Simulation summary

crystal  case  theory  remark  d_min(Ru-Ta) at the Ru solute [angstrom]  d_min(Ru-Cu) at the Ru solute [angstrom]  net Bader charge of the Ru solute [e]  Voronoi volume VV of solute Ru [Å3]
Ru at the Cu(111)/B1-TaN(111) CSL interface (Ta termination)  solute at its lowest-energy site, one per 0.72 nm², with TaN strained -2.3% and -2.3% to fit a 13:9 surface-cell match at 13.9° rotation  r2SCAN meta-GGA  an idealized interface, with no sites tried inside the TaN; the partner has distorted  2.45  2.52  -0.66  13.1